Computed values

| formula | case | method | remark | energy of the final state relative to the initial state [eV] |
|---|---|---|---|---|
| an O vacancy near the interface of SiO2 on the polar faces of GaN | 1.1 Å into the amorphous SiO2 from interface 2, the N face, (000-1), of GaN against SiO2, total charge 0, reaction: Si-Si + HF → Si-F + H-Si | r²SCAN+rVV10 | one path at one site in one model; not checked against measurements | -0.02 |